Computed values

The band of the torsion of OH bonded to Ga (one mode per cell) at the reacting site after the step O-HfCl3* + H2O → O-HfCl2(OH)* + HCl (earlier: HfCl4 binds at O-H and loses Cl as HCl) on amorphous InGaZnO4 with 6.9 OH per nm² (1.2 nm² cell) was studied in GGA-PBEsol (remark: not checked against measurements; one small patch, and a learned potential made the glass; other bonds also changed, which the equation doesn't show; the product may have lower forms; rough, from few k-points), where its infrared intensity (per cell, summed over both in-plane directions) equals 23 km/mol.
Within HSE06 ΔSCF on r²SCAN+rVV10 geometries, a C atom (in C4H10GaO3; bonded to 3 H and C) of the adsorbed product of the step O-GaEt2* + O3 → O-GaEt(CH2CH2-OOOH)* (earlier: GaEt3 binds at O-H and loses Et as C2H6) on α-cristobalite SiO2 (101) with silanol number αOH = 4.9 nm⁻² (single silanols) (adsorbed at a surface density of 0.61 × 10¹⁴ per cm²) (remark: its lab check passed, but had no case like this; the product may have lower forms) is found to have a core-level C 1s binding energy (from the vacuum level of the adsorbate-free surface, calibrated to one measured line) of 290.21 eV.